cubic ordered Ga0.875Al0.125As [F-43m], hafnium incorporated on the gallium sublattice, site 24g of an ordered alloy, 4 As neighbours, ⟨d⟩ = 2.46 Å | r²SCAN | Bader charge on Hf for defect charge state q = +1 1.83 e | Bader charge on Hf for defect charge state q = 0 1.66 e